{"formula": "Cd4ZnS3Se2", "sg": "Imm2", "case": "(100) surface, 6.2 Å film", "xc": "r2SCAN", "calculated VBM–CBM gap [eV]": 2.19}
{"formula": "NaLiTaNbO6", "sg": "R3", "xc": "PBEsol", "average volume per atom [Å³/atom]": 11.9}
{"formula": "Sc2Pb4NbBiO12", "sg": "Pmm2", "xc": "SevenNet-0 (machine-learned potential)", "average volume per atom [Å³/atom]": 14.9}
{"formula": "Hf3P2", "sg": "Pnma, #62", "case": "(010) surface, 3.6 Å thick film", "xc": "PET-OMat-S (machine-learned potential)", "γ_surf [J m⁻²]": 1.82}